Calculated properties

At the PBEsol level, V2MoO8 in Cmm2, No. 35 (biaxially strained by +2% in the (010) plane) shows an electron effective mass of 0.85 m_0. According to r²SCAN+rVV10, Tl2SnF2Cl4 in C2/m, No. 12 (biaxially strained by +2% in the (001) plane) has an electron effective mass of 0.82 m_0. According to mTASK, BaBiPO6 in P312, No. 149 has an electron effective mass of 0.66 m_0. At the HSE06 level, ordered MgCu2Si0.5Ge0.5S3Se in Cm, No. 8 shows an electron effective mass of 0.28 m_0. At the GLLB-SC level, Pb4H6Cl10Si4 in P-1, No. 2 (remark: doubtful) shows an electron effective mass of 1.46 m_0. At the r2SCAN level, lithium gallium nitride (Li3GaN2) in Ia-3, No. 206 (-3% equibiaxial strain in (110), other strain components zero) shows an electron effective mass of 0.38 m_0. According to LDA, ordered Mg0.25Zn0.75O in Pmc2_1, No. 26 (strained +4.5% in shear between [010] and [001]) has an electron effective mass of 0.22 m_0. At the PBEsol level, Fr4NaAg3S4 in C2/m (at 2 GPa) shows an electron effective mass of 0.38 m_0. According to GLLB-SC, NiAs-type beryllium selenide (P = 2 GPa) has an electron effective mass of 0.39 m_0. According to GAM, MgBe2Zn2S5 in R3m, No. 160 has an electron effective mass of 0.30 m_0. At the GLLB-SC level, In5AlP6 in Pm (+0.75% biaxial strain in the (010) plane) shows an electron effective mass of 0.10 m_0. According to PBEsol, Sr2ScNbO6 in I4/m (remark: doubtful) has an electron effective mass of 0.76 m_0. At the r2SCAN level, Ga2F3 in C2/m (at 8 GPa) shows an electron effective mass of 0.54 m_0. At the HSE06 level, BaLaNO in R3m (-0.8% biaxial strain in the (0001) plane) shows an electron effective mass of 0.58 m_0. According to AK13, Rb2PbS2 in Ibam, No. 72 has an electron effective mass of 2.04 m_0. At the r2SCAN level, PbCdSTe in R3m shows an electron effective mass of 0.18 m_0.